{"compound": "anti-bixbyite Mg3N2", "system": "substitutional Mn impurity at the Mg site, substitution level 1/24", "method": "DFT-LDA", "total spin moment m_s of the cell [μB]": 5.001, "maximum local spin moment [μB]": 3.957}